Simulation summary

formula  space group  case  functional  calculated Eg [eV]
rhombohedral VMoF6  No. 148  -  DFT (r2SCAN)  0.5
LiBa2RuO6  Fm-3m  -  r2SCAN+rVV10  0.0
Mo3S5Se  R3  -  r2SCAN+rVV10  0.6
Si4GeC3  Cm  -  DFT (r2SCAN)  0.0
rhombohedral BaAg2Zn  No. 166  -  hybrid DFT (HSE06)  0.0
trigonal TiHf3S5Se3  No. 156  -  hybrid DFT (HSE06)  0.6
monoclinic MgZn4S3Te2  No. 8  -  HISS+SOC  2.6
GeSi7  P3m1  -1.5% biaxial strain in the (10-10) plane, other dimensions held  OFR2  0.3